DFT results

compound	case	functional	remark	result
vacuum-separated Hf0.5Zr0.5O2 (111) slab containing 8 cation planes and constructed from the non-centrosymmetric orthorhombic structure (space group Pca2_1)	polar axis c, Hf and Zr in alternate planes, bare	one-shot HSE06 on r²SCAN+rVV10 orbitals and geometries	not checked against measurements; the k-mesh can miss a band edge	depth of the bulk conduction band minimum below the vacuum level of the positive polar face 0.72 eV; bulk-based EA of the negatively polarized surface 3.83 eV
free-standing (-101) slab of monoclinic (P21/c) HfO2 with 8 cation layers	at -1.5% biaxial strain, bare	HSE06 on r²SCAN+rVV10 geometries	not checked against measurements; the k-mesh can miss a band edge	depth of the bulk conduction band minimum below the mean vacuum level of the two faces 2.05 eV
a free-standing (-111) film of 3 cation layers cut from monoclinic (P21/c) ZrO2	bare	r²SCAN+rVV10	not checked against measurements; the k-mesh can miss a band edge	depth of the bulk conduction band minimum below the mean vacuum level of the two faces 3.01 eV
a free-standing (100) film of 6 cation layers cut from brookite (Pbca) TiO2	indexed on a 9.2 × 5.4 × 5.1 Å cell, at -2% biaxial strain, bare	one-shot HSE06 on r²SCAN+rVV10 orbitals and geometries	not checked against measurements; one-shot gaps come out too wide in this compound; the k-mesh can miss a band edge	depth of the bulk conduction band minimum below the mean vacuum level of the two faces 4.33 eV